AlAgCs₂Sb₂ (Ibam) by r2SCAN+rVV10 -> electron mass parallel to the c-axis 0.14 m0, electron effective mass along [100] 0.22 m0, b-axis electron effective mass 6.8 m0
HoCrO4 (I41/a) by r2SCAN+U -> in-plane (ab) hole effective mass 3.6 m0, hole effective mass along the c axis 37 m0